Simulation summary

[HSE06] AuPtLa2 [Amm2, no. 38]: calculated band gap = 0.00 eV
[optPBE-vdW] Sr4OSe3 [R-3m, no. 166]: enthalpy of formation = -2.27 eV atom⁻¹
[SevenNet-l3i5 (machine-learned potential)] VScB4 [Immm, no. 71]: volume = 8.8 Å³/atom
[PET-OMAD-S (machine-learned potential)] Ga6P3AsSb2 [P3m1, no. 156]: enthalpy of formation = -0.24 eV atom⁻¹
[vdW-DF3-opt1] YScIn2N4 [P4mm]: enthalpy of formation = -0.98 eV atom⁻¹
[MACE-MPA-0 (machine-learned potential)] Cu3Ba2 [R-3m, no. 166]: bulk modulus B = 26 GPa
[PBEsol] Fe4NbSc [F-43m, no. 216]: lowest zone-center optical phonon frequency (negative if imaginary) = 164.2 cm⁻¹
[PBEsol] ZnCaSe2 [R-3m, no. 166]: bulk modulus B = 64 GPa